Computed values

## HfGeO4 (P-4m2)
GGA-PBE results
remark: doubtful
lowest zone-center optical phonon frequency (negative if imaginary): -47.25 cm-1
direction-averaged optical dielectric constant: 5.878
n_avg (long-wavelength limit, mean over directions): 2.425